silica (P3_121, no. 152), decohesion between adjacent (01-12) planes, α-quartz, cleavage plane in a 0.23 Å gap between layers, leaving one O-terminated and one Si-terminated face
functional: r²SCAN+rVV10 on r²SCAN geometries
remark: not checked against measurements; a lower magnetic state may have been missed; may depend on the slab's thickness; the indices depend on the axes' setting, which may be turned 180° about c from the usual one
unrelaxed cleavage energy (total for both faces): 7.18 J m⁻²

vitreous GeSe2, reaction Ge-Se + H2O → Ge-OH + H-Se of one molecule with one Ge-Se bond, reactant geometry with the molecule by one typical bond, r(Ge–Se) = 2.4 Å, θ(Ge–Se–Ge) = 101°, CN(attacked Ge) = 4 Se, CN(leaving Se) = 2 Ge
functional: r²SCAN+rVV10
remark: a learned potential made the glass
Ge–Se distance (attacked atom to leaving atom): 2.40 Å
distance of the molecule's oxygen atom from the attacked germanium atom: 6.85 Å
distance between the attacking molecule's oxygen and the transferring hydrogen: 0.97 Å
internuclear distance r from the migrating H to the leaving-group Se: 6.43 Å

clean W-terminated WC(0001) surface with an adsorbed Fe_5 cluster, no reaction with the surface
functional: RPBE
remark: the same calculation in r2SCAN+rVV10 missed its lab check
energy change on going from the flat-lying to the heaped or upright form: 1.15 eV

H-passivated Ge(100)-2×1 surface made up of H–Ge–Ge–H dimers, band of the antisymmetric Hf-N stretch of N bonded to two C and Hf (mixed with the rock of CH3 bonded to N; symmetric N-C stretch of CH3 bonded to N; 2 modes per cell) at the reacting site after the step Ge-H* + Hf(NMe2)4 → Ge-Hf(NMe2)3* + HNMe2, lateral cell size 1.3 nm²
functional: r²SCAN+rVV10
remark: not checked against measurements; the product may have lower forms
IR intensity per cell with the field normal to the surface: 1.8 km/mol

melt-quenched amorphous InGaZnO4 (quench rate 270 K/ps), 12 O atoms (those within 4 Å of the defect) at an O vacancy (charge +2; the missing O was bonded to 1 In and 2 Ga; nearest metals Ga at 2.0 Å, In at 2.1 Å, In at 2.8 Å, Ga at 3.0 Å and Ga at 3.1 Å)
functional: r2SCAN
remark: not checked against measurements; a learned potential made the glass; without the cell's charged background, about 0.2 eV higher per unit of positive charge
average O 1s XPS binding-energy shift (initial-state approximation, referenced to the same atoms without the defect): 0.22 eV

amorphous 2:3:1 indium-gallium-zinc oxide, Ga atom (neighbours O at 1.75, 1.78 and 1.83 Å; nearest metal Ga at 3.16 Å; 2.06 Å from the defect) at an O vacancy (charge +2; the missing O was bonded to 2 In and 1 Ga; nearest metals In at 1.7 Å, Ga at 2.1 Å, In at 2.5 Å, Ga at 2.8 Å and Zn at 3.0 Å)
functional: HSE06 ΔSCF on r²SCAN geometries
remark: not checked against measurements; a learned potential made the glass; includes a lasting rearrangement of the glass; without the cell's charged background, about 0.2 eV higher per unit of positive charge
E_B(Ga 2p) − ⟨E_B(Ga 2p, defect-free film)⟩: 1.19 eV

amorphous oxide of Ga and Zn in the atomic ratio 1:5, Zn atom (bonded to 4 O at 1.93 to 2.10 Å), defect-free, melt-quenched sample 4
functional: HSE06 on r²SCAN geometries
remark: such values missed their lab check; a learned potential made the glass
zinc-67 quadrupolar coupling C_Q: 11.8 MHz

Ir(100): cyclo[CCHCHCH(O)CHCH]* → cyclo[CCCHCH(O)CHCH]* + H*
functional: harmonic transition-state theory on RPBE//rev-vdW-DF2
log10 of the forward rate constant in s⁻¹ at 200 °C: 9.1
log10 of the forward rate constant in s⁻¹ at 300 °C: 9.9
log10 of the forward rate constant in s⁻¹ at 400 °C: 10.4
300 °C reverse rate constant per site at unit coverages, log10(k/s⁻¹): 7.8

nickel disilicide (Fm-3m, no. 225), substitutional palladium impurity at the silicon site (Pd_Si)
functional: r2SCAN
Bader charge on Pd: -0.50 e
μ(Pd): 0 μB
relaxation volume: -2.2 Å3
d_min(Pd-Ni): 2.55 Å
d_min(Pd-Si): 2.58 Å

a single Sb adatom on W(211)
functional: PBEsol
shortest adatom–W bond length at the saddle point of the hop with the lowest activation energy: 2.79 Å
height above the topmost atom of the clean surface at the saddle point of the lowest-barrier hop: 1.59 Å
Bader charge at the saddle point of the lowest-barrier hop: -0.28 e
adatom spin moment magnitude (Hirshfeld) at the lowest-barrier hopping saddle point: 0.00 μB

amorphous oxide of Ga and Zn in the atomic ratio 1:1, Zn atom (bonded to 5 O; to 4 O without the defect; 3.72 Å from the defect) at an O vacancy (charge +2; the missing O was bonded to 2 Ga and 1 Zn; nearest metals Zn at 2.1 Å, Ga at 2.1 Å, Ga at 2.5 Å, Ga at 3.1 Å and Ga at 3.7 Å)
functional: LAK on r²SCAN geometries
remark: such values missed their lab check; a learned potential made the glass; includes a lasting rearrangement of the glass
zinc-67 quadrupolar coupling C_Q: 18.9 MHz

H-decorated O vacancy near the interface of amorphous Hf0.5Zr0.5O2 on amorphous SiO2, depth in a-Hf0.5Zr0.5O2 = 1.2 Å, relative to interface 1
functional: HSE06
remark: one site in one model; a metastable level; the passivant doesn't stay bonded at the defect; this method missed its lab check
defect level (+2/+1) above E_V of a-Hf0.5Zr0.5O2: 1.68 eV

adsorbate-free GaN(10-10), reaction NH2N(CH3)2(g) → NH2* + N(CH3)2* (dissociative adsorption; NH2 goes to the N atom and N(CH3)2 to the Ga atom) at two top atoms that face each other across a trough (bare Ga and bare N), 1.32 nm² slab cell
functional: transition-state theory on rev-vdW-DF2//r²SCAN+rVV10
remark: r2SCAN+rVV10 missed its lab check on barriers
common logarithm of the barrier-crossing frequency per free site, in s⁻¹, from the gas at 1 Torr and 700 °C: -0.2
common logarithm of the barrier-crossing frequency per free site, in s⁻¹, from the gas at 1 Torr and 900 °C: 0.2
common logarithm of the barrier-crossing frequency per free site, in s⁻¹, from the gas at 1 Torr and 1100 °C: 0.5
log10 k (s⁻¹) for barrier crossing from the adsorbed state, 700 °C: 2.9
log10 k (s⁻¹) for barrier crossing from the adsorbed state, 900 °C: 5.0
log10 k (s⁻¹) for barrier crossing from the adsorbed state, 1100 °C: 6.4

amorphous Ga-Zn oxide (Ga:Zn = 2:1), Ga atom (bonded to 5 O; 3.51 Å from the defect) at an O vacancy holding two H (charge +2; as one H on metal and a hydroxyl; the missing O was bonded to 2 Ga and 2 Zn; nearest metals Ga at 1.9 Å, Zn at 1.9 Å, Ga at 2.4 Å, Zn at 2.5 Å and Zn at 3.3 Å)
functional: r2SCAN
remark: such values missed their lab check; a learned potential made the glass
⁷¹Ga quadrupolar coupling constant C_Q: -10.0 MHz
η_Q: 0.61

atomic I adsorbed on Si-terminated CoSi2(111) precovered with 3.4 (EtCp) per nm², simulation cell of 1.49 nm² in the surface plane
functional: r²SCAN+rVV10//rev-vdW-DF2
remark: the same calculation in rev-vdW-DF2 missed its lab check on clean surfaces; the layer has a lower arrangement that the search missed
adsorption energy, with more negative values meaning stronger binding: -2.35 eV

platinum (Fm-3m, no. 225), substitutional Nb on the Pt site at the 1/2⟨110⟩ 60° dislocation, b = 1/2⟨110⟩, line direction ⟨110⟩, slip plane (111), defect spacing of 8.3 Å along the line
functional: RPBE on PBEsol geometries
remark: the same calculation in r2SCAN missed its lab check in other metals
segregation energy to the dislocation, sign chosen so that positive means attraction: 0.07 eV

Ni_i in amorphous Hf2Si2O5N2, defect charge +1, energetically preferred site of each cell, arithmetic mean over cells
functional: r2SCAN
remark: a learned potential made the glass
Bader charge of Ni: 0.72 e
total spin moment M_tot: 1 μB

monoclinic HfO2 (P21/c), Mg on Hf's site next to Ti on Hf's site, net spin 0 μB at charge 0 and 1 μB at charge -1, in a metastable form at charge 0
functional: HISS
remark: may be a broken-symmetry spin state; one charge is never the lowest (negative U); such values missed their lab check
effective phonon energy ħΩ in charge state 0, along the 0/-1 configuration coordinate: 26 meV
relaxation energy in charge state -1, from the equilibrium geometry of charge state 0: 1.39 eV
Huang–Rhys factor for lattice relaxation after the charge-state change 0 → -1, evaluated in charge state -1: 43
effective phonon energy ħΩ in charge state -1, along the 0/-1 configuration coordinate: 28 meV

clean TiN(100) surface, surface Ti atom (bonded to 5 N, and to F of the adsorbate; 0.1 Å below the adsorbate-free surface's top heavy atom) beside intact adsorbed CH3F, at a coverage of 0.86/nm²
functional: r²SCAN on r²SCAN+rVV10 geometries
ground-state partial charge on Ti from Bader analysis: 1.85 e
atoms-in-molecules (AIM) charge on Ti with the core vacancy present and its charge counted: 1.48 e

holmium-doped tetragonal ZrO2 (space group P42/nmc) with Ho on 18.8% of its cation sites and compensating vacancies on 4.69% of its O sites, fully relaxed, single Zr26Ho6O61 SQS
functional: r²SCAN+rVV10
remark: nearer to cubic than to tetragonal
Ho effective coordination number: 7.8
average bond distance of Ho to its bonded neighbors: 2.323 Å
Zr effective coordination number: 6.8
average bond distance of Zr to its bonded neighbors: 2.157 Å
O effective coordination number: 3.6
average bond distance of O to its bonded neighbors: 2.181 Å

initially unpassivated palladium (100) surface with chlorine adsorbed to an areal density of 6.6 atoms/nm², lateral cell area of 1.21 nm²
functional: r²SCAN+rVV10
remark: its electronic state is in doubt; r2SCAN+rVV10's magnetism here may be an artefact
Q_Bader (mean) of added Cl bound to 4 Pd: -0.42 e
mean Cl-Pd bond distance for added Cl coordinated to 4 Pd: 2.555 Å

Co_2 on Mo(110)-(2×1)-O (0.5 ML, threefold hollow sites), minimum-energy geometry found, adsorbate–surface reaction allowed
functional: r²SCAN+rVV10
remark: this method missed its lab check; it reacts with the surface, and a lower structure may well be missing
binding energy per atom relative to isolated adatoms (positive = bound): 0.21 eV
cohesive energy per atom of the adsorbed cluster, including its bonding to the surface, vs. free atoms (positive = bound): 3.61 eV

[Ce(H2O)8]³⁺(aq) + C6H5O7³⁻(aq) ⇌ [Ce(C6H5O7)(H2O)6](aq) + 2 H2O, ligand, in any protonation state: citrate
functional: PBE0-D3(BJ)/SMD//B3LYP-D4 with 12 explicit outer waters
remark: the same calculation in ωB97M-V/SMD missed its lab check; the method's mean absolute error on like measurements is 3.3 log units
log K for binding at 25 °C: 12.8

the gas-phase dissociative ionization e⁻ + SnCl(NMe2)2 → SnCl(NMe2) + NMe2⁺ (rearranged) + 2 e⁻
functional: r²SCAN-D4//ωB97X-D3(BJ)
remark: not checked against measurements
thermodynamic threshold energy at 0 K: 6.73 eV